Computed values

With DFT (PBEsol), we obtain for ZnHg2PbTe4 in Aem2 an E − E(Pmm2 ordering) of 13.94 meV atom⁻¹.